DFT results

crystal & space group & functional & remark & density of states within about 0.2 eV of the Fermi level [states/eV per atom] & mean Fermi velocity [10⁵ m/s] & spin polarisation near the Fermi level [%] & largest spin moment on one atom [μB] \\
\hline
MnFePd & P3m1 & DFT-PBE & not the ground state & 0.750 & 3.767 & -56.05 & 3.707 \\